With r²SCAN+D3(BJ), we obtain for As₂S₃ (arsenic(III) sulfide) (P-1, no. 2) a hole mass (harmonic mean over directions) of 1.330 m_e.

Calculations on Zr₃AlN (Cmcm, no. 63) (+2% uniaxial deformation along [010]) with r²SCAN yield a density of states within about 0.2 eV of the Fermi level of 0.538 states/eV per atom, an energy relative to the unstrained cell of 3.706 meV/atom and a uniaxial stress, positive in tension of 3.274 GPa.

Calculations on Pb₂MgZnSe₄ (Pmmm, no. 47) with vdW-DF2 yield a formation energy of -0.62 eV per atom.

With LDA, we obtain for InGeP (P63mc) a density of states within about 0.2 eV of the Fermi level of 0.412 states/eV per atom.

Calculations on titanium aluminum carbide 312 MAX phase (biaxial ε_∥ = -3%, (11-20) plane) with r²SCAN+D3(BJ) yield a density of states within about 0.4 eV of the Fermi level of 0.282 states/eV per atom, an energy relative to the unstrained cell of 29.84 meV/atom and a mean in-plane stress, positive in tension of -13.35 GPa.

Calculations on In₂Ga₄Te₅Se (Cm, no. 8) (biaxial ε_∥ = +1.5%, (010) plane) with r²SCAN+D3(BJ) yield a volume of 32.1 Å³ per atom.

With GGA-PBEsol, we obtain for Fe₂InSi (P4/mmm, no. 123) (ferromagnetic (110) planes stacked antiferromagnetically) (remark: doubtful: the average over energy may be far from the value at the Fermi level itself, and can even change the other way) a density of states within about 0.4 eV of the Fermi level of 1.187 states/eV per atom.

Calculations on Mn₃Pt₂PdNi₆ (Pmm2, no. 25) with SevenNet-l3i5 (machine-learned potential) yield a bulk modulus of 174 GPa.

With vdW-DF3-opt1, we obtain for Ti2RuNiBi2 (I-42d) a hole mass (harmonic mean over directions) of 0.714 m_e.

With PET-MAD-S 1.6+D3(BJ) (machine-learned potential), we obtain for ScInBr₆ (Fm-3m, no. 225) a volume of 37.1 Å³ per atom.

With mBEEF, we obtain for TaRhCo₄ (F-43m, no. 216) a formation energy of -0.20 eV per atom.

Calculations on Ga₂O₃ (gallium(III) oxide) (Pnma, no. 62) (+1.5% uniaxial deformation along [100]) with r²SCAN+D3(BJ) yield a hole mass (harmonic mean over directions) of 3.289 m_e, an energy relative to the unstrained cell of 1.942 meV/atom and a uniaxial stress, positive in tension of 3.921 GPa.

With GGA-PBEsol, we obtain for V₄WC₄O (R-3m, no. 166) a lowest optical phonon at the zone centre (negative if imaginary) of 92.04 cm⁻¹.

Calculations on AuPd₂InSn₄ (P-3m1, no. 164) (in the AuCu₂InSn₄ lattice) with SOGGA yield a density of states within about 0.2 eV of the Fermi level of 0.381 states/eV per atom.

With rMS-RPBEl, we obtain for SnTe₂ (tin ditelluride) (P6₃mc, no. 186) a density of states within about 0.2 eV of the Fermi level of 0.426 states/eV per atom.

With GGA-PBEsol, we obtain for Hf2N (P42/mnm) a volume of 15.1 Å³ per atom.

Calculations on MnAu₁₄Sn (P4/mmm, no. 123) with GGA-PBEsol yield a lowest optical phonon at the zone centre (negative if imaginary) of 41.42 cm⁻¹.

Calculations on Mg3HfTi2Ag6 (Cmmm) (on the lattice of Mg3HfTi2Pd6) with GGA-PBEsol yield a density of states within about 0.4 eV of the Fermi level of 0.695 states/eV per atom, a spin polarisation near the Fermi level of 7.62 % and a largest spin moment on one atom of 0.719 μB.

With GGA-PBEsol, we obtain for La₂SmAg (I4/mmm, no. 139) (remark: not the ground state) a volume of 29.9 Å³ per atom.

With HISS, we obtain for Y₂Cu₄As₅ (I4/mmm, no. 139) a density of states within about 0.4 eV of the Fermi level of 0.233 states/eV per atom.

Calculations on MnFe₂Cd (P4/mmm, no. 123) with r²SCAN yield a formation energy of 0.25 eV per atom.

With LAK, we obtain for Cd₄GeSiO₈ (P2/m, no. 10) (remark: doubtful) a hole mass (harmonic mean over directions) of 2.857 m_e.

Calculations on LaAgO₃ (Pm-3m, no. 221) (in the LaCuO₃ lattice) with vdW-DF-cx yield a density of states within about 0.2 eV of the Fermi level of 0.147 states/eV per atom.

Calculations on C₃H₆N₆O₅ (P2₁/c, no. 14) (at 3 GPa) with HSE06+D3(BJ) yield a calculated smallest direct gap of 3.163 eV and a hole mass (harmonic mean over directions) of 4.841 m_e.